1. Si(110) covered with hydrogen except at the reacting site, band of the Si-Cl stretch of Cl bonded to Si (mixed with the motion of the slab's own bonds; 2 modes per cell) at the reacting site after the step SiH2Cl2(g) → SiH2Cl* + Cl* (at two bonded surface atoms (bare Si and bare Si)), 1.3 nm² cell: r2SCAN+rVV10 (remark: not checked against measurements; this method's intensities are noisy on Si and Ge, and weak ones by twofold or more; the product may have lower forms) integrated IR absorption intensity per cell, polarised along the surface normal 39 km/mol
2. bare Pt(111) surface, one impact of a neutral 6.8 eV Xe atom, incident at 45° from the normal, on a line that passes 1.37 Å from Pt at the top and 0.74 Å from Pt at the top, slab at 0 K: r2SCAN molecular dynamics (remark: not checked against measurements; one trajectory, not a mean) Xe kinetic energy after reflection 4.11 eV, fraction of incident energy retained by the reflected Xe 60.5 %, off-normal exit angle of the reflected Xe projectile 62 deg, scattering angle θ of reflected xenon (from the direction of incidence) 74 deg
3. gaseous PEt, name: ethylphosphorus: ωB97M-V//ωB97X-D3(BJ) ΔE_relax (cation, neutral geometry → cation geometry) -0.72 eV, anion relaxation energy (E_relaxed − E_neutral geometry) -0.04 eV
4. Al3Sc (Pm-3m), free-standing 1.73 nm diameter [100] nanowire, 56 atoms per repeat, as Al42Sc14: RPBE on rescaled r2SCAN geometries (remark: this method missed its lab check on elements' work functions) electron work function 3.66 eV
5. interstitial Al in a-SiN:H with 20 at.% H, charge +2, Fermi level at mid-gap, mean over cells' lowest sites: r²SCAN (remark: not checked against measurements; the glass is a bond-switching model; charge or spin leaves the guest in some cells; the guest binds to a flaw of the glass in some cells) incorporation energy with respect to bulk Al 1.66 eV, dissolution energy with respect to a free Al atom -1.93 eV
6. SiH3SiH2* fragmentation step giving SiH3* + SiH2* on an Mo(321) slab: optB88-vdW//rev-vdW-DF2 (remark: not checked against measurements; an adsorbate has partly split) reaction energy with each species adsorbed separately -1.15 eV
7. cubic AlOs (Pm-3m, #221), N in an interstitial position, most stable site, N next to 2 Al and 4 Os, N taken from N2 gas: RPBE on rescaled r2SCAN geometries (remark: not checked against measurements) solution energy E_sol excluding zero-point energy 1.56 eV, heat of solution with the ZPE correction calculated in r2SCAN 1.59 eV
8. hexagonal scandium (P63/mmc, #194), (0001) intrinsic stacking fault with ...ABABCBCB... stacking: RPBE on r2SCAN geometries (remark: not checked against measurements) fault energy per unit area 78.1 mJ/m²
9. the gas-phase dissociative ionization e⁻ + TiCl4 → TiCl3⁺ + Cl + 2 e⁻: PBE0-D3(BJ)//ωB97X-D3(BJ) (remark: not checked against measurements) thermochemical threshold at 0 K 12.77 eV
10. aluminium nitride, W-for-Al substitution, charge +3: r2SCAN + T-matrix (remark: not checked against measurements; the defect's scattering is probably a little low; a weak resonance can come from the cell's size) frequency of resonant phonon scattering 3.4 THz
11. polar orthorhombic (Pca21) ZrO2 with Ce on 6.25% of the cation sites, (001) film at -1% biaxial strain, one quasi-random Zr30Ce2O64 cell, uniform polarization reversal with the polar and spacer layers swapping roles: r2SCAN+rVV10 (remark: this method missed its lab check; real films switch at far lower fields) ideal coercive field from the steepest point of the switching energy profile, forward 8.8 MV/cm, intrinsic switching field from the maximum slope of the energy path, backward 8.8 MV/cm
12. one Rh atom on free-standing pristine monolayer 1H-TaS2: r2SCAN+rVV10 on rev-vdW-DF2 geometries (remark: not checked against measurements; a trap on the path costs more to leave; noisy, as this method makes the sheet falsely magnetic) Eb for penetration through the sheet, from the landing site 2.44 eV
13. initially bare Al(111), after adsorbing 10.9 I per nm², reaction 1/2 I2(g) → I(surface), 0.83 nm² cell: RPBE//r2SCAN+rVV10 (remark: r2SCAN+rVV10 missed its lab check; a rebuilt layer, which a real surface needn't reach) mean ΔE_rxn from zero up to this coverage -0.70 eV, average reaction energy from 7.3 per nm² to this coverage -0.18 eV
14. gallium monophosphide, Au-for-Ga substitution, net spin 2 μB at charge 0 and 1 μB at charge -1: HSE06 (remark: the spin is unsure) configuration-coordinate difference ΔQ between the q = 0 and q = -1 equilibrium geometries 2.34 amu^½ Å, largest atomic displacement between the 0 and -1 charge states 0.10 angstrom
15. the aqueous equilibrium [B(OH)4]⁻ + C2H5NO2 ⇌ [B(C2H4NO2)(OH)3]⁻ + H2O, ligand, in any protonation state: glycinate: LC-ωPBE-D3(BJ)/SMD//B3LYP-D4 with no outer waters (remark: not checked against measurements, and ωB97M-V/SMD's mean absolute error on binding constants is 8.1 log units) logarithmic equilibrium constant log K at 25 °C 0.4
16. baddeleyite-type hafnium(IV) oxide, complex of a Zr-for-Hf substitution and a C-for-O substitution, charge +3, at a 3-fold site of O, C1 symmetry, local vibrational mode: the 2nd highest of 2, mainly a stretch of O-C: r²SCAN (remark: its lab check passed, but had no case like this) harmonic wavenumber ν̃ 929 cm-1, harmonic vibrational wavenumber after ¹²C → ¹³C isotopic substitution of the defect's C 906 cm-1, harmonic LVM frequency with one ¹⁶O located 1.41 Å from the defect C replaced by ¹⁸O 916 cm-1